First-principles data

| compound | case | functional | remark | soft-mode wavenumber along a [cm^-1] | soft-mode wavenumber along b [cm^-1] | ω_soft (E ∥ c) [cm^-1] | soft-mode fraction of the ionic dielectric tensor component ε_ion,aa | soft-mode dielectric strength normalised to the sum over all polar phonons (E ∥ b) | soft-mode dielectric strength normalised to the sum over all polar phonons (E ∥ c) |
|---|---|---|---|---|---|---|---|---|---|
| anatase-phase TiO2 with 1 Ti replaced by Nd and 1 O replaced by F in a cell of 16 formula units | lowest in energy of the arrangements tried, cell shape and volume relaxed, space group P1, parent anatase cell axes with a ≤ b | LDA | the same calculation in r2SCAN+rVV10 missed its lab check; the cell is polar, so this may be a frozen ferroelectric's response | 260 | 85 | 321 | 0.43 | 0.15 | 0.17 |
| rutile TiO2 with 2 Ti replaced by Zn and 4 by Ta in a supercell of 12 formula units | lowest arrangement found, stress-free, space group Cmmm, the ideal rutile cell's axes a ≤ b | r²SCAN+rVV10 | this method missed its lab check; undoped rutile TiO2 comes out much too soft | 64 | 64 | 115 | 0.31 | 0.31 | 0.41 |
| perovskite SrHfO3 with 1 Zn substituting for Hf and 1 O vacancy per 8 formula units | minimum-energy configuration among those sampled, fully optimized, P1 symmetry, a ≤ b ≤ c in pseudocubic notation | PBEsol | the same calculation in r2SCAN+rVV10 missed its lab check | 189 | 195 | 244 | 0.07 | 0.11 | 0.10 |
| a (110) superlattice of perovskite BaTiO3 and CaTiO3 | 1 and 1 cation planes in turn, stress-free, space group Amm2, pseudocubic axes a ≤ b | LDA | the same calculation in r2SCAN+rVV10 missed its lab check; functionals give different forms of the perovskite cell; the cell is polar, so this may be a frozen ferroelectric's response | 225 | 197 | 112 | 0.81 | 0.50 | 0.17 |